Crystal	Case	Functional	Remark	Result
short-circuited HfN(111)/wz-Ga0.67Sc0.33N(0001)/HfN(111) heterostructure with each electrode terminated by its N plane	single-domain film of 8 cation layers, zigzag-chain ordering of the minority cation, abrupt interfaces, rocksalt HfN coherently strained to the film	r²SCAN+rVV10	not checked against measurements; an electrode reconstructed	polarisation along the film normal at mid-thickness as a proportion of its bulk value 94 %
H-terminated Ge(100)-(2×1) (one H per dimer atom)	etch step (*Ge)2(*GeH)GeBr + H2O(g) → (*Ge)2GeBr(OH) + *GeH2 (H2O breaking the Ge-Ge dimer bond), lateral cell size: 1.28 nm²	r²SCAN+rVV10	not checked against measurements	pre-reaction adsorption energy (negative = favorable) -0.30 eV; reaction energy ΔE_r (product relative to isolated reactants) -0.03 eV
SiMe3(NMe2) adsorbed on bare tetragonal SrTiO3(001), TiO2-ended	coverage 0.83 per nm², reacted: split into SiC4H12N (on O and Ti) and CH3 (on Ti), 1 Si-C bond opened	RPBE-D3//r²SCAN+rVV10	not checked against measurements; the real surface's reconstruction is left out; other products may be lower	reactive chemisorption energy, gas-phase reference (negative = exothermic) -1.58 eV
amorphous Si3N4 with 4.3 NH2 and 4.3 NH per nm²	etch step (*N)SiF3 + HF(g) + H2O(g) → *NH + H2O(g) + SiF4(g) (HF breaking the last Si-N back bond, with H2O as the proton's relay; once the site has reacted with 2 HF), at the Si that starts bonded to F at 1.57, F at 1.58, F at 1.59 and N at 1.68 Å, whose 1.68 Å bond breaks, 1.16 nm² cell	HSE06-D3(BJ)//r²SCAN+rVV10	not checked against measurements; its edge-sharing tetrahedra may be unusually reactive; one patch of a glass that a learned potential made; one site of one small amorphous model; the reference surface relaxed to a lower form; the surface is metastable, as it has a lower form	ΔE_rxn with reactants and products at infinite separation -0.66 eV